BaMg3 (P63/mmc), (0001) surface, 5.4 Å film by HSE06 (remark: doubtful: it includes the strain energy of another functional's geometry) => surface energy σ 0.45 J/m^2
tetragonal Y₃Zn₂Ga (#123), neutral Oᵢ center, cell size N_atoms = 24 by OFR2 => density of electronic states g(E) within roughly 0.4 eV on either side of the Fermi level 0.660 states/eV per atom